DFT results

Within hybrid DFT (HSE06), cadmium gold fluoride (CdAuF<sub>5</sub>) (space group P-1) (remark: doubtful) is found to have a directionally averaged hole effective mass (harmonic mean) of 2.045 mₑ. Within DFT (r2SCAN), magnesium zinc carbide (MgZnC) (space group P-43m) is found to have a directionally averaged hole effective mass (harmonic mean) of 0.508 mₑ, a median photon energy of the optical transitions of 4.855 eV and an energy per atom referenced to the F-43m atomic arrangement of 70.95 meV atom⁻¹. Within DFT (r2SCAN), indium gallium aluminum nitride (InGa<sub>3</sub>Al<sub>2</sub>N<sub>6</sub>) (space group R3) (-3% biaxial strain parallel to (11-20)) is found to have a directionally averaged hole effective mass (harmonic mean) of 0.638 mₑ, an elastic strain energy of 25.84 meV atom⁻¹ and a mean in-plane normal stress in the tension-positive convention of -11.82 GPa. Within r2SCAN+D3(BJ), C12H10Cl2HgN2O4 (space group P-1) (remark: doubtful) is found to have a directionally averaged hole effective mass (harmonic mean) of 2.063 mₑ. lithium lutetium oxide (LiLuO<sub>2</sub>) (space group I4<sub>1</sub>/amd) (+1.5% biaxial strain parallel to (110)) was studied in DFT (PBEsol), where its directionally averaged hole effective mass (harmonic mean) equals 0.965 mₑ, its elastic strain energy equals 3.046 meV atom⁻¹ and its mean in-plane normal stress in the tension-positive convention equals 3.102 GPa. Within rVV10, C<sub>6</sub>H<sub>3</sub>I<sub>3</sub> (space group P2<sub>1</sub>2<sub>1</sub>2<sub>1</sub>) (pressure: 6 GPa) (remark: doubtful) is found to have a directionally averaged hole effective mass (harmonic mean) of 0.993 mₑ. Within SCAN+rVV10, MgCu<sub>2</sub>SiSSe<sub>3</sub> (space group Cm) (-1.6% biaxial strain parallel to (001)) is found to have a directionally averaged hole effective mass (harmonic mean) of 0.518 mₑ. Ge2H4O2SSe (space group Pc) was studied in rVV10, where its directionally averaged hole effective mass (harmonic mean) equals 1.150 mₑ. Within DFT-LDA, RbCN (space group Pmmn) is found to have a directionally averaged hole effective mass (harmonic mean) of 2.830 mₑ, a G<sub>Hill</sub> of 5.03 GPa, a VRH-averaged elastic modulus E of 13.91 GPa, a ν<sub>H</sub> of 0.382 and an aggregate compressional wave velocity V<sub>P</sub> of 3.169 km s⁻¹. Within HSE06+D3, C<sub>4</sub>H<sub>8</sub>N<sub>2</sub>O<sub>2</sub>Se (space group P-1) (ε_[010] = +3%, uniaxial) (remark: doubtful: two programs disagree under rVV10) is found to have a directionally averaged hole effective mass (harmonic mean) of 4.498 mₑ. HfSn<sub>3</sub>S<sub>6</sub>Se<sub>2</sub> (space group P3m1) was studied in r2SCAN+D3(BJ), where its directionally averaged hole effective mass (harmonic mean) equals 0.553 mₑ. Within DFT (PBEsol), potassium niobate (KNbO<sub>3</sub>) (space group Amm2) (remark: doubtful) is found to have a directionally averaged hole effective mass (harmonic mean) of 1.587 mₑ. C2F6Hg2O6S2 (space group P-1) (at 3 GPa) was studied in mBJ (remark: doubtful), where its directionally averaged hole effective mass (harmonic mean) equals 6.914 mₑ. cesium potassium indium fluoride (CsKIn<sub>2</sub>F<sub>6</sub>) (space group R3) (+1.6% biaxial strain parallel to (10-10)) was studied in DFT (r2SCAN) (remark: doubtful), where its directionally averaged hole effective mass (harmonic mean) equals 1.845 mₑ. calcium tin oxide (Ca<sub>3</sub>SnO<sub>5</sub>) (space group I4/mcm) was studied in DFT (r2SCAN), where its directionally averaged hole effective mass (harmonic mean) equals 2.033 mₑ. Within DFT-LDA, La<sub>2</sub>S<sub>2</sub>HF (space group P-6m2) is found to have a directionally averaged hole effective mass (harmonic mean) of 1.006 mₑ. bismuth dioxide (BiO<sub>2</sub>) (space group C2/c) (+3% biaxial strain parallel to (001)) was studied in DFT-LDA (remark: doubtful), where its directionally averaged hole effective mass (harmonic mean) equals 1.932 mₑ. intermetallic MgTiIrAl (space group F-43m) was studied in DFT (r2SCAN), where its directionally averaged hole effective mass (harmonic mean) equals 0.791 mₑ, its G<sub>Hill</sub> equals 80.68 GPa, its VRH-averaged elastic modulus E equals 207.6 GPa, its elastic stiffness c11 equals 217.3 GPa and its elastic stiffness c12 equals 134.2 GPa. aluminum tin oxide (Al<sub>2</sub>SnO<sub>5</sub>) (space group Pnnm) was studied in DFT (PBEsol), where its directionally averaged hole effective mass (harmonic mean) equals 2.302 mₑ. Within DFT-LDA, C<sub>2</sub>N<sub>2</sub>O<sub>6</sub>Se<sub>2</sub> (space group C2/c) (remark: doubtful) is found to have a directionally averaged hole effective mass (harmonic mean) of 4.963 mₑ. Ba<sub>2</sub>Pd<sub>2</sub>TeSeO<sub>12</sub> (space group C2) was studied in DFT (r2SCAN), where its directionally averaged hole effective mass (harmonic mean) equals 3.044 mₑ. Within r2SCAN+D3(BJ), CIN (space group R3m) is found to have a directionally averaged hole effective mass (harmonic mean) of 2.349 mₑ. Mg2NCl (space group R-3m) was studied in DFT (PBEsol) (remark: doubtful), where its directionally averaged hole effective mass (harmonic mean) equals 0.642 mₑ. Na<sub>2</sub>Al<sub>2</sub>SeS<sub>3</sub> (space group C2) was studied in DFT (PBEsol) (remark: doubtful), where its directionally averaged hole effective mass (harmonic mean) equals 0.699 mₑ. BaSrScSbO<sub>6</sub> (space group R3) (same cell size and shape as BaSrScBiO<sub>6</sub>) was studied in DFT (PBEsol) (remark: doubtful), where its directionally averaged hole effective mass (harmonic mean) equals 2.171 mₑ. C<sub>16</sub>F<sub>8</sub>I<sub>2</sub> (space group P2<sub>1</sub>/c) (pressure: 4 GPa) was studied in PBEsol+D3 (remark: doubtful), where its directionally averaged hole effective mass (harmonic mean) equals 2.062 mₑ. Within DFT-LDA, xenon (Xe) (space group Fm-3m) is found to have a directionally averaged hole effective mass (harmonic mean) of 1.004 mₑ. C<sub>2</sub>N<sub>2</sub>O<sub>6</sub>S<sub>2</sub> (space group C2/c) (pressure: 1.5 GPa) was studied in HSE06+D3(BJ) (remark: doubtful), where its directionally averaged hole effective mass (harmonic mean) equals 7.532 mₑ. Within hybrid DFT (HSE06), Na2SiMoN4 (space group I-4) (+4.5% biaxial strain in the (001) plane) (remark: doubtful) is found to have a directionally averaged hole effective mass (harmonic mean) of 1.774 mₑ. H<sub>4</sub>MnAs<sub>3</sub>NS<sub>6</sub> (space group R3) (+2.25% biaxial strain parallel to (0001)) was studied in r2SCAN+rVV10, where its directionally averaged hole effective mass (harmonic mean) equals 2.082 mₑ, its largest on-site spin moment equals 4.440 μB, its elastic strain energy equals 4.114 meV atom⁻¹ and its mean in-plane normal stress in the tension-positive convention equals 1.572 GPa. chlorotrifluoromethane (CClF<sub>3</sub>) (space group Cmc2<sub>1</sub>) (pressure: 3 GPa) was studied in r2SCAN+D3(BJ) (remark: doubtful), where its directionally averaged hole effective mass (harmonic mean) equals 4.075 mₑ. C<sub>7</sub>H<sub>6</sub>N<sub>4</sub>O (space group P-1) was studied in rVV10 (remark: doubtful), where its directionally averaged hole effective mass (harmonic mean) equals 4.402 mₑ.